{"compound": "FeO₂I", "space_group": "No. 12", "method": "PBEsol+DMFT", "largest persistent d-electron local moment in the paramagnet [μ_B]": 4.790, "max. instantaneous d moment [μ_B]": 4.810}
{"compound": "W₃TaS₇Te", "space_group": "No. 156", "system": "uniaxial strain ε = +3% along [112̄0]", "method": "HSE06+D3(BJ)", "density of states N(E) averaged over approximately EF ± 0.4 eV [states/eV per atom]": 0.163}
{"compound": "Sn₂Ta₂La", "space_group": "No. 139", "method": "rMS-RPBEl", "density of states N(E) averaged over approximately EF ± 0.2 eV [states/eV per atom]": 0.377}
{"compound": "Al₃Rh₃Co₂", "space_group": "No. 123", "method": "PET-OMat-S (machine-learned potential)", "Voigt–Reuss–Hill shear modulus [GPa]": 97.00, "aggregate Young's modulus Y (VRH) [GPa]": 246.9, "VRH Poisson's ratio": 0.273, "longitudinal sound velocity vl (polycrystalline) [km/s]": 6.194, "polycrystalline transverse sound velocity [km/s]": 3.462, "elastic Debye temperature θD [K]": 487.7}
{"compound": "AlBa₂SbO₆", "space_group": "No. 225", "method": "MACE-MPA-0 (machine-learned potential)", "E_f [eV atom⁻¹]": -2.6}
{"compound": "Co₆RhRu", "space_group": "No. 25", "system": "+1% isotropic strain within the (001) plane", "method": "PBEsol", "density of states N(E) averaged over approximately EF ± 0.2 eV [states/eV per atom]": 1.146, "spin polarization around the Fermi energy [%]": -12.55, "maximum atom-resolved spin moment [μ_B]": 1.652, "average in-plane stress (σxx + σyy)/2 (tensile > 0) [GPa]": 4.373}
{"compound": "FeNi5", "space_group": "P4/mmm", "method": "SevenNet-l3i5 (machine-learned potential)", "E_f [eV atom⁻¹]": 0.0}
{"compound": "Ag₄Sr", "space_group": "No. 139", "system": "-1.6% isotropic strain within the (100) plane", "method": "PBEsol", "density of states N(E) averaged over approximately EF ± 0.2 eV [states/eV per atom]": 0.357, "total energy per atom referenced to zero strain [meV atom⁻¹]": 1.408, "average in-plane stress (σxx + σyy)/2 (tensile > 0) [GPa]": -0.693}
{"compound": "NiRuPtSi₃", "space_group": "No. 6", "method": "HISS", "calculated energy gap [eV]": 0.0}
{"compound": "Pt₃NiO₈", "space_group": "No. 164", "system": "+0.75% isotropic strain within the (0001) plane", "method": "r2SCAN+rVV10", "strain component in the direction normal to (0001) [%]": -0.975}
{"compound": "Ti₂S₃", "space_group": "No. 148", "system": "uniaxial strain ε = +3% along [112̄0]", "method": "HSE06", "density of states N(E) averaged over approximately EF ± 0.2 eV [states/eV per atom]": 0.374, "total energy per atom referenced to zero strain [meV atom⁻¹]": 6.964, "stress along the uniaxial loading direction (positive for tension) [GPa]": 4.062}
{"compound": "SnAuSc", "space_group": "No. 189", "method": "HSE12s", "density of states N(E) averaged over approximately EF ± 0.2 eV [states/eV per atom]": 0.325}
{"compound": "W₃Mo₃Si₂", "space_group": "No. 155", "method": "vdW-DF3-opt2", "density of states N(E) averaged over approximately EF ± 0.2 eV [states/eV per atom]": 0.461}
{"compound": "Ga₂Mo₂C", "space_group": "No. 194", "method": "PET-OMAD-S (machine-learned potential)", "single-crystal elastic constant C44 [GPa]": 23.57, "VRH Poisson's ratio": 0.364, "longitudinal sound velocity vl (polycrystalline) [km/s]": 4.857, "polycrystalline transverse sound velocity [km/s]": 2.244, "elastic Debye temperature θD [K]": 311.1}
{"compound": "MgCd₃S₂Te₂", "space_group": "No. 25", "method": "LMBJ", "remark": "doubtful", "hole effective mass (harmonic mean over directions) [m_e]": 0.496}
{"compound": "Al₆NiCo₃", "space_group": "No. 38", "method": "PET-OMat-S (machine-learned potential)", "E_f [eV atom⁻¹]": -0.5}